Calculations on the band of the rock of CH3 bonded to N (mixed with the antisymmetric deformation of CH3 bonded to N; the highest in wavenumber of 4 such; one mode per cell) at the reacting site after the step O-H* + O-Hf(C5H5)(NMe2)2* → (O)2Hf(C5H5)(NMe2)* + HNMe2 (earlier: HfCp(NMe2)3 binds at O-H and loses NMe2 as HNMe2) on amorphous SiO2 with a surface OH density of 4.1 nm⁻² (simulation cell of 1.5 nm²) with PBEsol (remark: such values missed their lab check in r2SCAN+rVV10; one small patch, and a learned potential made the glass; the product may have lower forms) yield a harmonic wavenumber of 1212 cm-1. Calculations on an H atom (neighbours Zn at 1.60 Å (which has 3 O); nearest O at 2.71 and 2.73 Å) at interstitial H (charge -1; as H on metal; nearest metals Zn at 1.6 Å, Zn at 2.6 Å, Ga at 2.7 Å, Zn at 3.1 Å and In at 3.1 Å) in amorphous InGaZnO4 with a low mass density of 5.24 g cm⁻³ with HSE06 on r²SCAN geometries (remark: such values missed their lab check, which had only other elements; a learned potential made the glass; usually not the lowest form at this charge) yield a quadrupole coupling C_Q of ²H of 0.057 MHz and a field-gradient asymmetry η of 0.04.